DFT results

Calculations on V2Ru5SiB2 [P4/mbm] with DFT-r2SCAN yield a θCW of 150 K.

Calculations on Y₂Pt₃P (yttrium platinum phosphide) [Fmmm] with DFT-r2SCAN yield a plasma energy ħω_p of 2.22 eV, a vF,rms of 3.78 ×10⁵ m/s, a product of resistivity and mean free path of 40.3 ×10⁻¹⁶ Ω m², a min. plasma freq. of 1.79 eV, a maximum Drude plasma frequency of 2.56 eV and an electrical resistivity times electron mean free path (ρ·λ) for transport along the best axis of 30.4 ×10⁻¹⁶ Ω m².

With DFT-r2SCAN, we obtain for antifluorite Li₂S a shear modulus G of 35.3 GPa, a Young's modulus E of 82.8 GPa, a Poisson coefficient of 0.17, a density ρ of 1.66 g/cm3, a B of 42.4 GPa and a universal anisotropy of 0.00. Experiment gives it a density of 1.64 g/cm³ and a bulk modulus of 52 GPa.

With GW (G0W0 from r²SCAN), we obtain for thortveitite-type Mn₂P₂O₇ a calculated bandgap energy of 6.30 eV.